PBE+D3 predicts that a neutral Ga-on-S antisite defect in ordered GaSe0.75S0.25 (#156) (32-atom supercell, elemental reference states) (remark: doubtful: it includes the strain energy of another functional's geometry) has a defect formation enthalpy ΔH_f of 3.10 eV. SevenNet-0 (machine-learned potential) predicts that the neutral Pt vacancy in C15 Pt2Na (#227) (supercell size: 24 atoms, chemical potential limit: Pt-rich) has a defect formation enthalpy ΔH_f of 1.72 eV. r2SCAN predicts that the neutral Y vacancy in ordered Y3Al0.5Ga0.5C (#225) (30-atom supercell, elemental reference states) has a defect formation enthalpy ΔH_f of 4.04 eV. PET-MAD-S 1.6 (machine-learned potential) predicts that a neutral Nb interstitial in YNbSi4 (Amm2) (30-atom cell, from the pure elements) has a defect formation enthalpy ΔH_f of 0.77 eV. PET-OMAD-S (machine-learned potential) predicts that a neutral C-on-N antisite defect in HfTiCN (#123) (32-atom supercell, +0.5% in-plane biaxial strain, (001)-oriented in the ordered crystal's frame, pure-element reservoirs) has a defect formation enthalpy ΔH_f of 1.98 eV. SevenNet-0 (machine-learned potential) gives a neutral N vacancy (site 6 of 8) in SnGeSi4N8 (Pm) (28-atom cell, from the pure elements) a defect formation enthalpy ΔH_f of 4.78 eV. PET-MAD-S 1.6 (machine-learned potential) predicts that the neutral C vacancy (site 2 of 3) in Nb2Hf3C5 (#12) (30-atom supercell, elemental reference states) has a defect formation enthalpy ΔH_f of 1.46 eV. r2SCAN gives a neutral Ta vacancy in AlB2-type TaB2 (P6/mmm) (24-atom cell, B-rich) (remark: doubtful) a defect formation enthalpy ΔH_f of -1.41 eV.